First-principles data

According to SevenNet-0 (machine-learned potential), NaBiPb2O6 (sodium bismuth lead oxide) (P4mm) has a lowest zone-centre optic mode frequency (negative when imaginary) of -99.81 cm^-1.
According to PET-MAD-S 1.6 (machine-learned potential), SnSi4C3Ge2 (R3m) has a lowest zone-centre optic mode frequency (negative when imaginary) of 51.79 cm^-1.
According to GFN1-xTB (tight binding), AsIn4P2Sb (P-4m2) (+1.5% biaxial strain parallel to (001), zero out-of-plane strain) has a lowest zone-centre optic mode frequency (negative when imaginary) of 13.18 cm^-1.
At the DFT (PBEsol) level, BaGeHfO6Sr (F-43m) shows a lowest zone-centre optic mode frequency (negative when imaginary) of 77.92 cm^-1.
At the PET-MAD-S 1.6 (machine-learned potential) level, MgReN2 (magnesium rhenium nitride) (P6_3/mmc) shows a lowest zone-centre optic mode frequency (negative when imaginary) of 83.56 cm^-1.
At the SevenNet-l3i5 (machine-learned potential) level, beta-lithium aluminide (+1.5% equibiaxial strain in (001)) shows a lowest zone-centre optic mode frequency (negative when imaginary) of 220.9 cm^-1.
According to r2SCAN meta-GGA, LaHg2 intermetallic (P6/mmm) (-3% biaxial strain parallel to (0001), zero out-of-plane strain) has a lowest zone-centre optic mode frequency (negative when imaginary) of 46.29 cm^-1.
At the PET-OMat-S (machine-learned potential) level, MnCoPt2Ni4 intermetallic (Pmm2) shows a lowest zone-centre optic mode frequency (negative when imaginary) of 95.49 cm^-1.
According to DFT (PBEsol), trirutile zinc tantalate has a lowest zone-centre optic mode frequency (negative when imaginary) of 40.89 cm^-1.
According to DFT (PBE), L10 PtZn (P4/mmm) (-2% equibiaxial strain in (001)) has a lowest zone-centre optic mode frequency (negative when imaginary) of 143.6 cm^-1.
At the SevenNet-l3i5 (machine-learned potential) level, Hf3CrN4 (Pm-3m) shows a lowest zone-centre optic mode frequency (negative when imaginary) of -146.4 cm^-1.
At the DFT (PBEsol) level, AsBrCd2 (P3m1) (+1% biaxial strain parallel to (0001), zero out-of-plane strain) shows a lowest zone-centre optic mode frequency (negative when imaginary) of 32.05 cm^-1.